Calculated properties

TlSO2F (space group P21/m) by SevenNet-0 (machine-learned potential) -> θD from the mean sound velocity 140.0 K
ordered PdSe1.25S0.75 (space group R3) by MACE-MPA-0 (machine-learned potential) -> θD from the mean sound velocity 230.2 K
HgCdTl4Se4 (space group P2/m) by r2SCAN -> θD from the mean sound velocity 84.78 K
Sr4CaCdPNBi2 (space group P4mm) by LDA -> θD from the mean sound velocity 242.5 K
ZnPb3Se4 (space group Pm-3m) by MACE-MPA-0 (machine-learned potential) -> θD from the mean sound velocity 186.3 K
Cu3RuLa4 (space group Pmm2) by r2SCAN -> θD from the mean sound velocity 163.4 K
CrMn2Si (space group P4/mmm) by PBEsol -> θD from the mean sound velocity 636.5 K
Cu9Ti (space group C2/m) by EAM (force field) -> θD from the mean sound velocity 274.3 K
Al3GaP2As2 (space group Amm2) by GFN1-xTB (tight binding) -> θD from the mean sound velocity 370.0 K
Mn3TiLa2B4 (space group C222) by MACE-MPA-0 (machine-learned potential) -> θD from the mean sound velocity 348.3 K
ordered W0.5Mo0.5Si (space group P4mm) by PBEsol -> θD from the mean sound velocity 552.3 K
Sb2TeSe2 (space group C2/m) by r²SCAN+D3(BJ) -> θD from the mean sound velocity 195.6 K
MgBeSnPbAs4 (space group I-4) by PET-MAD-S 1.6 (machine-learned potential) -> θD from the mean sound velocity 258.3 K
TaCs2Br3ClI2 (space group Fmm2) by r2SCAN -> θD from the mean sound velocity 110.5 K
Zr3Ti2N5 (space group Immm) by PBEsol -> θD from the mean sound velocity 743.3 K
VNbSb4 (space group Cm) by PBEsol -> θD from the mean sound velocity 355.5 K